Simulation summary

GAM gives MnV<sub>2</sub>Co<sub>4</sub>Ga (I4mm, tetragonal) (remark: doubtful: it includes the strain energy of another functional's geometry) an energy of mixing from Mn3Co4Ga and V3Co4Ga in the I4/mmm structure of -36.49 meV/atom.